| compound | case | method | remark | result |
|---|---|---|---|---|
| an As vacancy near the interface of pseudomorphic Al0.25Ga0.75As on GaAs(001) | 5.0 Å into the Al0.25Ga0.75As from interface 1, at a site bonded to 1 Al + 3 Ga | HSE06 | one site in one model; includes a wider rearrangement of the stack; this method missed its lab check | ε(+1/-1) − E_VBM, GaAs 0.67 eV; E_C − E_t (+1/-1, GaAs) 0.58 eV; ε(+1/-1) − E_VBM, Al0.25Ga0.75As 0.80 eV; E_C − E_t (+1/-1, Al0.25Ga0.75As) 0.77 eV |
| As-vacancy defect near the interface between HfO2 and GaAs(110) | 0.9 Å into the GaAs from interface 1, the upper (110) face of GaAs against HfO2, at a site bonded to 3 Ga + 1 Hf | r²SCAN | one site in one model; a metastable level in HSE06; the same calculation in HSE06 missed its lab check | ε(+3/+2) − E_VBM, GaAs 0.03 eV |
| V_As near the Al2O3/As-terminated GaAs(001) interface | 0.7 Å into the GaAs from interface 1, the upper As-terminated (001) face of GaAs against Al2O3, at a site bonded to 2 Al + 2 Ga | HSE06 | one site in one model; one charge is only metastable; the defect moves or rebonds away from this site; includes a wider rearrangement of the stack; this method missed its lab check | ε(+1/0) − E_VBM, GaAs -0.01 eV; E_C − E_t (+1/0, GaAs) 1.26 eV; E(+1/0) − E_V, with E_V of amorphous Al2O3 3.97 eV; thermodynamic transition level (+1/0), energy below the conduction band minimum of amorphous Al2O3 1.47 eV |
| phosphorus vacancy near the heterointerface of pseudomorphic In0.5Ga0.5P grown on GaAs(001) | 0.7 Å into the In0.5Ga0.5P from interface 1, at a site bonded to 3 Ga + 1 In | HISS | one site in one model; includes a wider rearrangement of the stack; not converged with the cell's size; the same calculation in HSE06 missed its lab check | ε(-1/-3) − E_VBM, GaAs 1.48 eV |